First-principles data

When zirconium-site lanthanum (LaZr) in zircon-type ZrSiO4 (charge -1) is calculated with r2SCAN meta-GGA (remark: such values missed their lab check; the frozen core may make Si's shifts 10 to 20% too large), the initial-state Si 2p core-level binding-energy shift relative to the perfect crystal, averaged over 2 atoms 3.1 Å from the defect center is -0.45 eV and the initial-state Si 2p core-level binding energy shift relative to the pristine crystal for an atom 3.7 Å from the defect center is -0.42 eV.

We ran r2SCAN meta-GGA on a carbon–oxygen defect pair (C(i)–O(i)) in 4H-silicon carbide (4H polytype, charge -2, on the C site with 4 Si at 1.88 to 1.90 Å) (remark: such values missed their lab check; the frozen core may make Si's shifts 10 to 20% too large) and found that its initial-state Si 2p core-level binding energy shift relative to the pristine crystal for an atom 2.0 Å from the defect center is -0.93 eV, its Si 2p binding energy shift from the defect-free crystal in the initial-state approximation, for one atom 2.1 Å from the defect centre (lower value of 2 site types at this distance) is -1.46 eV, its Si 2p BE(defective) − BE(pristine), initial state only, single atom, higher-valued of 2 kinds of site at 2.1 Å from the defect centre is -0.92 eV, its initial-state Si 2p core-level binding energy shift relative to the pristine crystal for an atom 2.3 Å from the defect center is -0.67 eV, its Si 2p binding energy shift from the defect-free crystal in the initial-state approximation, for one atom 2.5 Å from the defect centre (lower value of 2 site types at this distance) is -0.75 eV and its Si 2p BE(defective) − BE(pristine), initial state only, single atom, higher-valued of 2 kinds of site at 2.5 Å from the defect centre is -0.65 eV.